Computed values

compound & case & theory & remark & E$_{C}$ − E$_{F}$ at the interface that the polarisation points away from [eV] & electron injection barrier at the electrode to which the polarization points [eV] & hole injection barrier at the electrode from which the polarization points away [eV] & hole Schottky barrier height with polarization pointing toward the interface [eV] \\
\hline
(001)-oriented polar orthorhombic Hf$_{0.5}$Zr$_{0.5}$O$_{2}$ (space group Pca2_1) between short-circuited (110)-oriented molybdenum electrodes & monodomain layer 8 cation planes thick, ordered cation sublattice, abrupt junctions, bcc Mo strained to be commensurate with the layer, P measured from cubic fluorite, F-rich upper interface (1/2 extra per outermost cation), polarized toward it & HSE06 band edges on the r2SCAN+rVV10 line-up & this method missed its lab check & 2.08 & 2.17 & 3.67 & 3.58 \\